Calculated properties

## orthorhombic Rb2LiVTe4 (No. 70)
r2SCAN+rVV10 results
enthalpy of formation: -0.89 eV/atom

## trigonal Mg3Ag2Ga4Al2 (No. 164)
DFT (r2SCAN) results
bulk modulus B: 69 GPa

## tetragonal YAg6Ga2 (No. 123)
DFT (r2SCAN) results
volume: 18.6 Å³/atom

## FeIrAl2 (P4/mmm)
DFT (r2SCAN) results
mean Fe spin moment together with the spin it induces in its surroundings: 1.99 μB

## orthorhombic Zr2PdC (No. 63)
DFT (r2SCAN) results
(ρλ)_max (worst transport axis): 33.1 ×10⁻¹⁶ Ω m²

## rhombohedral Tl(NO3)3·3H2O (No. 148)
r2SCAN+rVV10 results
density-of-states mass of conduction electrons: 1.2 m_0
NC (300 K): 3.4e+19 cm^-3
energy separation to the next conduction band: 0.35 eV
effective mass (holes): 32 m_0
effective hole mass for density of states calculations: 26 m_0
valence band effective density of states Nv at room temperature: 3.3e+21 cm^-3

## orthorhombic Mg7InGa5 (No. 44)
DFT (r2SCAN) results
average QTAIM charge of Mg: 1.26 e
average QTAIM charge of In: -0.80 e
average QTAIM charge of Ga: -1.58 e

## rhombohedral Sr2LuSbO6 (No. 148)
DFT (r2SCAN) results
main component Vzz of the EFG tensor at Sr: 4.67 ×10²¹ V/m²
strontium electric field gradient (EFG) asymmetry parameter: 0.00
magnitude of CQ(Sr): 34.4 MHz
highest NQR transition frequency for Sr: 5.74 MHz
main component Vzz of the EFG tensor at Lu: 5.41 ×10²¹ V/m²
lutetium electric field gradient (EFG) asymmetry parameter: 0.00